Q: What does r2SCAN+rVV10 give for Y<sub>3</sub>Se<sub>2</sub> (P-3m1, No. 164)?
A: The theoretical E<sub>gap</sub> is 0.00 eV.

Task: estimate the r²SCAN result for CaCuP<sub>2</sub>O<sub>7</sub> (P-1, No. 2).
Answer: elastic modulus c<sub>45</sub> -5.0 GPa, elastic modulus c<sub>46</sub> 10.2 GPa and elastic modulus c<sub>56</sub> 4.4 GPa

Q: What does HSE06 give for C<sub>10</sub>H<sub>17</sub>Cl<sub>4</sub>N<sub>3</sub>V (P-1, No. 2)?
A: The theoretical E<sub>gap</sub> is 3.54 eV.

Task: estimate the r²SCAN result for Tl<sub>2</sub>NpW<sub>3</sub>O<sub>12</sub> (R-3m, No. 166).
Answer: enthalpy of formation -2.30 eV/atom

Q: What does r2SCAN+rVV10 give for C<sub>12</sub>H<sub>13</sub>NOS (P2<sub>1</sub>, No. 4)?
A: The theoretical E<sub>gap</sub> is 2.92 eV.

Task: estimate the r²SCAN result for LaMg<sub>15</sub> (P-6m2, No. 187).
Answer: closest Mg–Mg contact distance 3.11 angstrom and shortest La–Mg bond length 3.28 angstrom

Task: estimate the r2SCAN+rVV10 result for La<sub>6</sub>IrSe<sub>5</sub> (C2/m, No. 12).
Answer: La 5d orbital occupancy per atom 2.1, centre of gravity of the occupied La 5d states with respect to the Fermi energy -2.95 eV, La 4f orbital occupancy per atom 0.2, centre of gravity of the occupied La 4f states with respect to the Fermi energy -2.48 eV, Ir 5d orbital occupancy per atom 7.9 and centre of gravity of the occupied Ir 5d states with respect to the Fermi energy -2.66 eV

Q: What does r2SCAN+U give for Mn2VF8 (I-42m)?
A: The volume per atom is 11.2 Å3/atom.

Q: What does r²SCAN give for Ta3InC (Cmcm)?
A: The volume per atom is 16.0 Å3/atom.

Task: estimate the r²SCAN result for Ni<sub>5</sub>CuAl<sub>2</sub> (I4/mmm, No. 139).
Answer: net magnetization 0.09 μ_B/atom

Task: estimate the r²SCAN result for Na2LaBiO4 (P2/m).
Answer: shortest Bi–O bond length 2.40 angstrom, shortest La–O bond length 2.42 angstrom and shortest Na–O bond length 2.54 angstrom

Q: What does r2SCAN+rVV10 give for TlLaI (R-3m, No. 166)?
A: The in-plane (ab) electron effective mass is 0.65 m₀ and the m<sub>e</sub>* along c is 0.71 m₀.